Calculated properties

Crystal & Case & Theory & Result \\
\hline
gas-phase reaction WF$_{6}$ + CH$_{3}$CH$_{2}$OH → W(CH$_{3}$CH$_{2}$O)F$_{5}$ + HF & - & ωB97X-D3(BJ) & W-F distance (reacting bond in the first reactant) 1.84 Å; W-F Mayer bond order (reacting bond in the first reactant) 1.09; Hirshfeld charge on the W in the first reactant 0.99 e; H-O distance (reacting bond in the second reactant) 0.96 Å; H-O Mayer bond order (reacting bond in the second reactant) 0.98 \\
the transition state of the gas-phase insertion WF6 + GeH2 → W(GeH2F)F5 & singlet path, step 1 of 2 & ωB97X-D3(BJ) & W-F distance (bond that the reaction breaks) 1.90 Å; W-F Mayer bond order (bond that the reaction breaks) 0.85; W-Ge distance (bond that the reaction forms) 3.38 Å; W-Ge Mayer bond order (bond that the reaction forms) 0.17; Ge-F distance (bond that the reaction forms) 2.34 Å; Ge-F Mayer bond order (bond that the reaction forms) 0.13 \\
prereaction complex for the ligand exchange WO(CH$_{3}$)$_{3}$F(g) + Al(CH$_{3}$)$_{3}$(g) → WO(CH$_{3}$)$_{4}$(g) + Al(CH$_{3}$)$_{2}$F(g) & 2S+1 = 1 & ωB97X-D3(BJ) & W-F distance (bond that the reaction breaks) 2.05 Å; W-F Mayer bond order (bond that the reaction breaks) 0.48; Al-C distance (bond that the reaction breaks) 1.98 Å; Al-C Mayer bond order (bond that the reaction breaks) 1.01; W-C distance (bond that the reaction forms) 4.19 Å; W-C Mayer bond order (bond that the reaction forms) 0.00 \\